pristine copper (111) substrate, Si atom (in H3OSi; bonded to 2 H and O, and to 3 Cu of the surface) of reacted SiH3(OH) (split into H3OSi (on Cu) and H (on Cu)), surface coverage 1.14 nm⁻² by RPBE ΔSCF on r²SCAN+rVV10 geometries (remark: not checked against measurements; other products may be lower) => vacuum-referenced Si 2p3/2 BE shift (adsorbate-free substrate's work function added) from the gas-phase SiH₃(OH) value for Si with bonds to 3 H and O -2.82 eV